DFT-PBEsol gives AlInPAs in R3m (+2% biaxial strain parallel to (10-10)) a strain normal to the (10-10) plane of -1.427 %. DFT-r2SCAN gives TiSi$_4$C$_4$Sn in P3m1 a calculated band gap of 0.00 eV.